{"formula": "2H-molybdenum(IV) telluride", "case": "Na-for-Mo substitution (Na_{Mo})", "xc": "r²SCAN+rVV10", "Na–Te nearest-neighbour bond length for charge -2 [Å]": 2.85, "sodium displacement from the lattice site in the -2 charge state [Å]": 0.16}